First-principles data

a-HfO2 with a surface OH coverage of 6.7 per nm², reaction O-H* + HfCp(NMe2)3 → O-Hf(C5H5)(NMe2)2* + HNMe2 (HfCp(NMe2)3 = (cyclopentadienyl)tris(dimethylamido)hafnium) at a full inhibitor layer of ethanol (bound by EtOH + OH* → C2H5O* + H2O; 5.9 per nm²), A = 1.19 nm², P = 10 Pa | transition-state theory on r2SCAN+rVV10 (remark: not checked against measurements; a surface atom is drawn up, over an unknown barrier; an unconfirmed saddle; one patch of a glass that a learned potential made; with estimated vibrations) | Arrhenius parameter Ea for the rate constant from the adsorbed state at 250 °C: 2.38 eV | log10 of the pre-exponential factor for the reaction from the adsorbed state in s⁻¹ at 250 °C: 8.1 | log10 of the rate constant from the adsorbed state in s⁻¹ at 250 °C: -14.8 | log10 of the backward rate constant (s⁻¹) at 250 °C: 9.3 | log10 of the reaction probability per surface collision at 250 °C: -27.5
bare TiN(100), reaction [C4H7O]* + Ru(EtCp)(dmpd) → dmpd* + [C4H7O]Ru(EtCp)* (Ru(EtCp)(dmpd) = (2,4-dimethylpentadienyl)(ethylcyclopentadienyl)ruthenium) at a full inhibitor layer of butanal (bound by butanal → C4H7O* + ½ H2; 5.6 per nm²), less one molecule per cell,, 1.78 nm² cell, gas at 10 Pa | transition-state theory on optB88-vdW//r2SCAN+rVV10 (remark: not checked against measurements; a structure isn't fully relaxed; from a constrained structure, not a true saddle; with estimated vibrations) | Arrhenius parameter Ea for the rate constant from the adsorbed state at 250 °C: 4.81 eV | log10 of the rate constant from the adsorbed state in s⁻¹ at 250 °C: -32.8 | log10 of the reaction probability per surface collision at 250 °C: -43.7